Calculated properties

## GeTeF₆ (space group R3̄, rhombohedral)
DFT (LDA) results
hole mass (harmonic mean over directions): 0.098 m_e

## O (space group P4₂/mnm, tetragonal)
rVV10 results
hole mass (harmonic mean over directions): 6.305 m_e
largest spin moment on one atom: 0.810 μB